| crystal | symmetry | system | theory | remark | result |
|---|---|---|---|---|---|
| FeMnSi | P-62m | (11-20) facet, Fe termination above 2 Mn | r2SCAN meta-GGA | - | E_vac − EF 4.08 eV |
| H4Rb2Zn | Pnma | (100) facet, Rb termination above H, from the bulk band edges | HSE06 hybrid DFT | - | electron affinity -0.78 eV |
| PtS | P4_2/m | (101) facet, Pt termination above 2 S | r2SCAN meta-GGA | - | Δz of surface Pt (positive away from the slab center) -0.29 Å |
| GeO6SbSc | P4_2nm | small electron polaron | r2SCAN meta-GGA | no self-trapped carrier was found | polaron self-trapping energy 0.00 eV |
| SrBi2Ta2O9 | I4/mmm | (001) surface, ending in SrO over 2 O and, on the other side, ending in 2 O over Ta | r2SCAN meta-GGA | - | surface energy γ̄ (mean of top and bottom surfaces) 1.21 J/m^2; position of filled surface states above the valence band edge 1.02 eV; unoccupied surface-state position below the conduction band edge 0.20 eV; mean surface stress (fxx + fyy)/2 (tension positive) 3.4 N/m |
| SrAg2MnV2O8 | C2/c | (10-2) surface, ending in O over O, O and V | r2SCAN+U | - | calculated surface gap 1.99 eV |
| zinc-blende GeSi | - | Ru substitutional on Ge (Ru_Ge) | r2SCAN with HSE06 band edges | further charges may be stable | full width at half maximum of the emission band at 300 K for hole capture at charge -1 0.26 eV |
| Al4O7Sn | Pmn2_1 | Al-on-Sn antisite (Al_Sn), in the growth that favours it most | r2SCAN with HSE06 band edges | - | formation energy for EF in the middle of the band gap 2.64 eV |
| 2H-WS2 | P63/mmc | C on S's site next to Ta on W's site | HSE06 hybrid DFT | - | pair binding energy (positive if bound) for Fermi energy at the valence band edge -0.21 eV; pair binding energy (positive if bound) for Fermi energy at mid-gap -0.44 eV; pair binding energy (positive if bound) for Fermi energy at the conduction band edge -0.89 eV; pair binding energy (positive if bound) for neutral pair from neutral constituents -0.21 eV |
| Cd4OS3 | Pmn2_1 | N substitutional on S (N_S), site 4b at 0.25 0.33 0.11 | r2SCAN with HSE06 band edges | - | (0/1-) CTL above the VBM 0.94 eV; (0/1-) CTL below the CBM 0.83 eV |
| Mo0.762Nb0.238Si2 | P6_222 | random solid solution | r2SCAN meta-GGA | - | cell volume per atom 13.6 Å³ per atom |
| Al2Ca5Sb6 | Pbam | Ge substitutional on Sb (Ge_Sb), site 4h at 0.02 0.4 0.5 | r2SCAN+rVV10 with HSE06 band edges | further charges may be stable | (0/1-) CTL above the VBM 0.24 eV; (0/1-) CTL below the CBM 0.39 eV |
| O11Ta2W2 | R-3m | - | r2SCAN+rVV10 | - | E_exfol 37.1 meV Å⁻²; energy of exfoliation 68 meV atom⁻¹; monolayer ionization potential 9.26 eV |
| Ba3Zr2TiO9 | P-3m1 | (01-11) surface, ending in Ba3O3 over Zr2TiO6, from the bulk band edges | HSE06 hybrid DFT | - | electron affinity 0.29 eV |
| ZnTe | F-43m | N on Te's site | HSE06 hybrid DFT | - | μ_spin(q = -1) 0 μB |
| AgBiCu2F8 | I422 | (112) facet, F termination above F, F, F and AgBiCu2, from the bulk band edges | r2SCAN meta-GGA | - | ionisation energy 6.89 eV |
| scheelite-type O4SrW | - | N substitutional on O (N_O) | r2SCAN with HSE06 band edges | further charges may be stable | ZPL of the conduction-band-to-defect transition (initial charge state 0) 3.45 eV; relaxation energy for electron capture in charge state 0 1.00 eV; mean phonon energy of the q → q − 1 electron-capture transition with q = 0 72 meV; classical electron capture barrier ΔEb (initial charge 0) 1.52 eV; peak photon energy emitted if electron capture by the 0 charge state is radiative 2.46 eV; full width at half maximum of the emission band at 300 K for electron capture at charge 0 0.67 eV |
| B4Ga3O12Sr | R32 | (10-11) facet, O termination above O and B | r2SCAN meta-GGA | - | E_vac − EF 6.54 eV |
| BiInS3 | P2_1/m | Bi self-interstitial (Bi_i) | r2SCAN+rVV10 with HSE06 band edges | further charges may be stable | (3+/1+) CTL above the VBM 1.59 eV; (3+/1+) CTL below the CBM 0.38 eV |
| KBH4 | P42/nmc | interstitial K, in equilibrium with the phases into which the crystal would decompose | r2SCAN with HSE06 band edges | further charges may be stable | formation energy for EF in the middle of the band gap -0.55 eV |
| Au5Ca | F-43m | (110) facet, a half layer of Au termination above CaAu3 | r2SCAN meta-GGA | - | isotropic part of the surface stress tensor (positive for tension) 1.7 N/m |
| Ge4Ir | P3_121 | (10-10) facet, Ge termination above Ge | r2SCAN meta-GGA | - | surface formation energy 1.11 J/m^2 |
| MnO6ReSr2 double perovskite | - | (001) facet, 2 O termination above MnRe | r2SCAN meta-GGA | - | E_vac − EF 4.96 eV |
| Ru9Sb8Zn7 | Fm-3m | Ge at infinite dilution | r2SCAN meta-GGA | it replaces Zn | solution energy at the solubility limit -0.26 eV; relaxation volume ΔV_rel 1.3 Å³ per solute atom |